Calculated properties

Within HSE06, K2PbZnF6 (Fm-3m) is found to have a calculated Eg (direct) of 6.091 eV.
La2PSe (P4/mmm) was studied in r2SCAN, where its ρ(300 K) equals 19 μΩ cm.
ZnHg3TeSe3 (Cm) was studied in LDA (remark: without LO-TO splitting), where its highest Γ-point phonon frequency equals 216 1/cm.
Within HSE06+BSE, Cs3F2I (P-3m1) is found to have a n_BSE(589 nm) of 1.800.